1. MgCN2 (R-3m), Bi_{Mg} defect, 1 of 8 replaced: PET-OMat-S (machine-learned potential) substitutional energy 4.77 eV
2. ordered Mg0.5Hg0.5SiP2 (I-4), Cd_{Hg} defect, 1 of 5 replaced: PBEsol+D3(BJ) (remark: doubtful: it includes the strain energy of another functional's geometry) substitutional energy -0.35 eV
3. reidite (ZrSiO4) (I41/a), Ru substituting for Zr, 1 in 4: r²SCAN+rVV10 substitutional energy 10.59 eV
4. SnHfS4 (C2/m), Ti_{Sn} defect, 1 of 6 replaced: PET-OMat-S+D3(BJ) (machine-learned potential) substitutional energy -2.53 eV